DFT results

Within ωB97M-V//PBE0-D3(BJ), gaseous PdBr2 (remark: a ground state's spin is unsure) is found to have an electronic ground-state spin multiplicity of 1.

Within ωB97M-V//PBE0-D3(BJ), gaseous Fe(C6H6)(dmbd) (dmbd: 2,3-dimethylbutadiene) is found to have an electronic ground-state spin multiplicity of 1.

gaseous AlMe(CF3)⁻ (anion of: methyl(trifluoromethyl)aluminium) was studied in ωB97M-V//ωB97X-D3(BJ), where its ground state multiplicity M equals 1.

gaseous InEt(hmds)⁻ (anion of: (bis(trimethylsilyl)amido)(ethyl)indium) was studied in ωB97M-V//ωB97X-D3(BJ), where its ground state multiplicity M equals 1.

gaseous SnMeI2⁺ (cation of: diiodo(methyl)tin) was studied in ωB97M-V//ωB97X-D3(BJ), where its ground state multiplicity M equals 1.

Within ωB97M-V//ωB97X-D3(BJ), gaseous CBrI (name: bromoiodomethylene) is found to have a ground state multiplicity M of 1.

gaseous SnBrI (name: bromoiodotin) was studied in ωB97M-V//ωB97X-D3(BJ), where its ground state multiplicity M equals 1.

gaseous PtHMe3⁻ (anion of: hydridotrimethylplatinum) was studied in ωB97M-V//ωB97X-D3(BJ), where its ground state multiplicity M equals 2.

gaseous Ti(NMe2)2(OH)⁻ (anion of: bis(dimethylamido)(hydroxo)titanium) was studied in ωB97M-V//ωB97X-D3(BJ) (remark: a ground state's spin is unsure; spin-contaminated), where its ground state multiplicity M equals 1.

gaseous WCl5(C2H4) was studied in ωB97M-V//PBE0-D3(BJ), where its electronic ground-state spin multiplicity equals 2.

gaseous IrCp(NCMe)⁺ (cation of: (acetonitrile)(cyclopentadienyl)iridium) was studied in ωB97M-V//ωB97X-D3(BJ), where its ground state multiplicity M equals 2.

gaseous Mo(NtBu)2(NMe2)⁺ (cation of: bis(tert-butylimido)(dimethylamido)molybdenum) was studied in ωB97M-V//ωB97X-D3(BJ), where its ground state multiplicity M equals 1.

gaseous SnCl3 was studied in ωB97M-V//PBE0-D3(BJ), where its electronic ground-state spin multiplicity equals 2.

Within ωB97M-V//PBE0-D3(BJ), gaseous Os(CO)5 is found to have an electronic ground-state spin multiplicity of 1.

Within ωB97M-V//ωB97X-D3(BJ), gaseous Ir(NH2)3⁻ (anion of: triamidoiridium) is found to have a ground state multiplicity M of 2.

Within ωB97M-V//ωB97X-D3(BJ), gaseous Mo(iPrCp)H2 (name: dihydrido(isopropylcyclopentadienyl)molybdenum) is found to have a ground state multiplicity M of 4.

Within ωB97M-V//ωB97X-D3(BJ), gaseous WCl(OH)⁺ (cation of: chloro(hydroxo)tungsten) is found to have a ground state multiplicity M of 4.

gaseous MnBr (name: manganese monobromide) was studied in ωB97M-V//ωB97X-D3(BJ), where its ground state multiplicity M equals 7.

Within ωB97M-V//ωB97X-D3(BJ), gaseous RhCl(CO)2⁺ (cation of: dicarbonylchlororhodium) is found to have a ground state multiplicity M of 2.

Within ωB97M-V//ωB97X-D3(BJ), gaseous Ti(OtBu)⁻ (anion of: (tert-butoxo)titanium) is found to have a ground state multiplicity M of 3.

Within ωB97M-V//PBE0-D3(BJ), gaseous Mo(acac)3 (acac: acetylacetonato) is found to have an electronic ground-state spin multiplicity of 4.

gaseous RhF5 was studied in ωB97M-V//ωB97X-D3(BJ), where its multiplicity of the most stable spin state equals 3.

Within ωB97M-V//ωB97X-D3(BJ), gaseous RuCl(CO)3 is found to have a multiplicity of the most stable spin state of 2.

Within ωB97M-V//ωB97X-D3(BJ), gaseous WO2 (remark: spin-contaminated) is found to have a multiplicity of the most stable spin state of 1.